First-principles data

Calculations on NbCoNi (Cmcm) with GGA-PBEsol yield a density of states within about 0.2 eV of the Fermi energy of 0.780 states/eV per atom, a modulus of rigidity (Hill average) of 86.34 GPa, an isotropic Young's modulus in the Voigt–Reuss–Hill (VRH) scheme of 231.1 GPa, a Poisson's ratio (Voigt–Reuss–Hill average) of 0.338, a longitudinal acoustic velocity (polycrystalline average) of 6.189 km/s and a polycrystalline transverse sound velocity of 3.059 km/s. With r²SCAN+rVV10, we obtain for Li6Si (R-3m) a density of states within about 0.2 eV of the Fermi energy of 0.261 states/eV per atom. Calculations on CdSr2RhO5 (Immm) (biaxially strained by -1.5% in the (001) plane) with GGA-PBEsol yield a density of states within about 0.2 eV of the Fermi energy of 0.250 states/eV per atom, a strain energy per atom of 5.258 meV atom⁻¹ and a ⟨σ_∥⟩ (tension positive) of -3.968 GPa. With LDA, we obtain for La2Co2Ge (R-3m) a density of states within about 0.2 eV of the Fermi energy of 1.131 states/eV per atom. Calculations on ZrPdGa (P6_3/mmc) with HSE yield a density of states within about 0.2 eV of the Fermi energy of 0.452 states/eV per atom. With r²SCAN, we obtain for LaGa2 (P6/mmm) (-2% strain applied along the [1-100] axis) a density of states within about 0.2 eV of the Fermi energy of 0.467 states/eV per atom, an average v_F of 5.175 10⁵ m/s, a strain energy per atom of 4.618 meV atom⁻¹ and a uniaxial normal stress (compression negative) of -3.172 GPa. With HSE, we obtain for Sn2GePb (P-6m2) (+1.6% biaxial strain in the (10-10) plane, other dimensions held) a density of states within about 0.2 eV of the Fermi energy of 0.094 states/eV per atom. With LAK, we obtain for Ni5TlAs (P4/mmm) a density of states within about 0.2 eV of the Fermi energy of 0.253 states/eV per atom. Calculations on RuNi2Al3 (P-3m1) with r²SCAN yield a density of states within about 0.2 eV of the Fermi energy of 0.490 states/eV per atom. With r²SCAN, we obtain for Ag3Pd2Sn (C2) a density of states within about 0.2 eV of the Fermi energy of 0.324 states/eV per atom. With LAK, we obtain for TaZr4W5 (P4/mmm) a density of states within about 0.2 eV of the Fermi energy of 1.310 states/eV per atom. With GGA-PBEsol, we obtain for V4Cr (R-3m) (-1% strain applied along the [0001] axis) a density of states within about 0.2 eV of the Fermi energy of 1.424 states/eV per atom, a strain energy per atom of 0.601 meV atom⁻¹ and a uniaxial normal stress (compression negative) of -1.216 GPa. Calculations on YZr2Al4 (I4/mmm) with r²SCAN yield a density of states within about 0.2 eV of the Fermi energy of 0.879 states/eV per atom. Calculations on CaCd (Pnma) (on the lattice of CaZn) with r²SCAN+D4 yield a density of states within about 0.2 eV of the Fermi energy of 0.709 states/eV per atom. Calculations on B2 RhIn (biaxially strained by -0.5% in the (110) plane) with LDA yield a density of states within about 0.2 eV of the Fermi energy of 0.630 states/eV per atom and an average v_F of 3.674 10⁵ m/s. With TASK, we obtain for Ta3WB3 (R3m) a density of states within about 0.2 eV of the Fermi energy of 0.354 states/eV per atom. With revTPSS, we obtain for WRu4 (I4/m) a density of states within about 0.2 eV of the Fermi energy of 1.022 states/eV per atom. With WC, we obtain for TaPd (P4/nmm) (+2% strain applied along the [100] axis) a density of states within about 0.2 eV of the Fermi energy of 0.581 states/eV per atom and an average v_F of 4.296 10⁵ m/s. Calculations on Ta2Cr3Ru (R-3m) with MS0 yield a density of states within about 0.2 eV of the Fermi energy of 1.290 states/eV per atom. Calculations on CaYLi2Pb2 (P-3m1) (same cell size and shape as CaYLi2Sn2) with GGA-PBEsol yield a density of states within about 0.2 eV of the Fermi energy of 0.453 states/eV per atom. Calculations on IrGa2Al6 (P-62m) with r²SCAN yield a density of states within about 0.2 eV of the Fermi energy of 0.277 states/eV per atom, a modulus of rigidity (Hill average) of 41.92 GPa, an isotropic Young's modulus in the Voigt–Reuss–Hill (VRH) scheme of 109.2 GPa, a single-crystal elastic constant C11 of 182.4 GPa, a single-crystal elastic constant C12 of 54.84 GPa and a single-crystal elastic constant C13 of 69.14 GPa. With MS1, we obtain for MoW6Al (R-3m) a density of states within about 0.2 eV of the Fermi energy of 0.534 states/eV per atom. Calculations on Au2In3Sb2 (Fmm2) (under an applied pressure of 4 GPa) with GGA-PBEsol yield a density of states within about 0.2 eV of the Fermi energy of 0.408 states/eV per atom. Calculations on CaCoNiGa2 (P4_2/mmc) with r²SCAN yield a density of states within about 0.2 eV of the Fermi energy of 0.506 states/eV per atom.